Simulation summary

amorphous Ga-Zn-O with Ga:Zn = 1:2, O atom (bonded to 1 Ga and 3 Zn; 3.43 Å from the defect) at an O vacancy with one H 2.4 Å away (charge -1; as H on metal; the missing O was bonded to 1 Ga and 3 Zn; the metals nearest to the vacant site are Zn at 1.6 Å, Ga at 1.8 Å, Zn at 2.0 Å, Zn at 2.5 Å and Zn at 3.5 Å)
functional: r2SCAN
remark: not checked against measurements; a learned potential made the glass; metals trap two of the electrons, and in HSE06 such forms are almost never as stable as charge +1; without the cell's charged background, about 0.2 eV higher per unit of positive charge; with the core hole its sign may differ
O 1s XPS binding energy shift (initial-state approximation) referenced to the mean of all O sites in the defect-free film: -0.04 eV
change in the atom's initial-state O 1s binding energy on introducing the defect: -0.14 eV

Co_i in amorphous AlN, in charge state -1, E$_F$ = (E$_{VBM}$ + E$_{CBM}$)/2, averaged over the most favourable site per cell
functional: DD-PBE0 on r2SCAN geometries
remark: not checked against measurements; a learned potential made the glass
solution energy referenced to the isolated Co atom: -0.98 eV